Simulation summary

When an isolated pair of neutral Co and La atoms (lowest electronic state found, head-on collision, by centre-of-mass energy) is calculated with scalar-relativistic CCSD(T) (remark: not checked against measurements; less sure, as one determinant describes the pair poorly), the apsis of the collision at 1 eV is 1.642 Å, the apsis of the collision at 3 eV is 1.581 Å, the apsis of the collision at 10 eV is 1.454 Å and the apsis of the collision at 30 eV is 1.282 Å.

We ran scalar-relativistic LDA on a free pair of neutral zinc and tantalum atoms (energies in the center-of-mass system, collision at zero impact parameter, lowest state found) (remark: not checked against measurements) and found that its apsis of the collision at 300 eV is 0.867 Å, its apsis of the collision at 1000 eV is 0.652 Å and its apsis of the collision at 3000 eV is 0.4779 Å.

We ran scalar-relativistic LDA on an isolated pair of neutral P and Te atoms (lowest electronic state found, head-on collision, by centre-of-mass energy) (remark: not checked against measurements) and found that its apsis of the collision at 1000 eV is 0.568 Å and its apsis of the collision at 3000 eV is 0.3821 Å.

We ran scalar-relativistic LDA on a free pair of neutral selenium and cadmium atoms (energies in the center-of-mass system, collision at zero impact parameter, lowest state found) (remark: not checked against measurements) and found that its apsis of the collision at 1000 eV is 0.652 Å and its apsis of the collision at 3000 eV is 0.4652 Å.